DFT results

Crystal & Symmetry & System & Method & Remark & Result \\
\hline
hydroxylated bixbyite Y2O3(111), with 3.1 bridging OH per nm² & - & Cl atom (in Cl3Ti; bonded to Ti, and to 2 Y of the surface; one of 2 alike) of the adsorbed product of the step O-H* + TiCl4 → O-TiCl3* + HCl, coverage 0.52 per nm² & r2SCAN ΔSCF on r2SCAN+rVV10 geometries & not checked against measurements; the product may have lower forms & Cl 2p3/2 BE shift (reference: Cl attached to Ti in TiCl$_{4}$ vapor) -3.31 eV; Cl 2p3/2 BE shift, initial-state part (reference: Cl bonded to Ti in gas-phase TiCl$_{4}$) -2.37 eV; final-state relaxation contribution to the Cl 2p3/2 chemical shift from chlorine bonded to titanium in the free TiCl$_{4}$ molecule -0.94 eV \\
zinc telluride & F$\bar{4}$3m & substitutional aluminum on the zinc site, charge +1, no free-carrier scattering, 1e20 defects/cm³ & PBEsol (partly with r2SCAN force constants) + T-matrix and Boltzmann transport & the same calculation in r2SCAN missed its lab check on dopants that give free carriers & κ$_{lat}$ at 300 K with the defects modeled as pure mass disorder 20.6 W m⁻¹ K⁻¹ \\
wurtzite AlN & P63mc & Mn on Al's site, charge 0, spin 2, about C3v symmetry, nucleus: Al with 4 N at 1.89 to 1.90 Å, 4.35 Å from the atom with the most spin, mean of 3 alike & r2SCAN on HSE06 geometries & the isotropic part lacks core polarization & a$_{iso}$(²⁷Al) 0.04 MHz; ²⁷Al anisotropic hyperfine constant b (A∥ = a + 2b) 0.25 MHz \\
initially bare Si(111)-(2×2) adatom–rest-atom surface after adsorption of 0.7 HF per nm² & - & 1.53 nm² cell & HSE06//r2SCAN+rVV10 & a rebuilt layer, which a real surface needn't reach; r2SCAN+rVV10 missed its lab check on level shifts & vacuum level shift relative to the unmodified surface, referenced to the electrostatic potential deep in the slab 0.09 eV \\
polar orthorhombic hafnia & Pca2$_{1}$ & silicon–magnesium complex (Si$_\text{Hf}$–Mg$_\text{Hf}$), charge -3, spin 1/2, about C1 symmetry, nucleus: O with 3 Hf at 2.04 to 2.14 Å, 2.82 Å from the atom with the most spin & DD-PBE0 on HSE06 geometries & the electron may be partly the host's own & isotropic hyperfine parameter a for ¹⁷O -22.9 MHz; anisotropic ¹⁷O hyperfine coupling constant b (A∥ = a + 2b) -3.26 MHz; ¹⁷O quadrupole coupling constant 1.66 MHz; atomic spin population (Voronoi partitioning) 0.039 electrons \\
O vacancy near the interface of SiO2 on Si3N4 (model 2) & - & 2.2 Å into the amorphous SiO2 from interface 1, at a site bonded to 2 Si & HSE06 & one site in one model & net spin moment, q = +2 0.00 Bohr magnetons; shortest Si-Si distance across the vacancy in charge state +2 4.35 Å \\
α-aluminum oxide & - & oxygen–hafnium complex (O$_\text{i}$–Hf$_\text{Al}$), charge 0, spin 1/2, about C1 symmetry, nucleus: O with 3 Al at 1.79 to 1.99 Å and 1 Hf at 2.00 Å, 3.77 Å from the atom with the most spin & r2SCAN on HSE06 geometries & this charge is never the stable one & ¹⁷O quadrupole coupling constant 2.49 MHz; atomic spin population (Voronoi partitioning) 0.038 electrons \\
monoclinic gallium(III) oxide & - & substitutional silver on the gallium site, charge 0, spin 1, on the Ga site with 6 O at a mean 2.00 Å, about Cs symmetry, nucleus: O with 3 Ga at 1.87 to 2.08 Å and 1 Ag at 2.12 Å, 2.12 Å from the atom with the most spin & HSE06 & - & atomic p spin population ρ$_{p}$ (PAW sphere) 0.163 electrons \\
wurtzite gallium nitride & - & magnesium–iron complex (Mg$_\text{Ga}$–Fe$_\text{Ga}$), charge 0, Cs symmetry, atom: the defect's Mg, with 4 N as neighbours & r²SCAN & - & largest eigenvalue of the on-site force-constant matrix (all other atoms held fixed) 15.0 eV/Å²; middle eigenvalue of the on-site force-constant matrix with all other atoms held fixed 13.1 eV/Å²; smallest eigenvalue of the on-site force-constant matrix with all other atoms held fixed 10.7 eV/Å² \\
the reaction SiH3CH3* → SiH2CH3* + H* on Ni/Si-terminated NiSi(111) precovered with 0.6 iPr-dad per nm² & - & 1.54 nm² cell, iPr-dad: 1,4-diisopropyl-1,4-diazabutadiene & RPBE//rev-vdW-DF2 & not checked against measurements; an adsorbed state may be short-lived & surface reaction energy ΔE, each adsorbate in its own cell -1.08 eV \\
adsorbate-free Mo(110) & - & band of the twist of CH2 bonded to C and Ru (mixed with the rock of CH2 bonded to C and Ru; the higher in wavenumber of 2 such; one mode per cell) at the reacting site after the step Ru(dmbd)(CO)3 → Ru(dmbd)(CO)2* + CO* (dmbd = 2,3-dimethylbutadiene), 1.1 nm² cell & r2SCAN+rVV10 & the product may have lower forms & participation of the named motion in the band 68 % \\
interstitial palladium within the layer of free-standing single-layer 2H-MoSe$_{2}$ & - & - & r2SCAN+rVV10 + spin-orbit coupling & the same atoms are lower as another defect; such values missed their lab check & (0/−1) defect level above the top of the valence band 1.32 eV; (0/−1) defect level below the bottom of the conduction band 0.15 eV; position of the 0/-1 defect transition level relative to E$_{vac}$ -4.16 eV; (−1/−2) defect level above the top of the valence band 2.03 eV; (−1/−2) defect level below the bottom of the conduction band -0.57 eV; position of the -1/-2 defect transition level relative to E$_{vac}$ -3.45 eV \\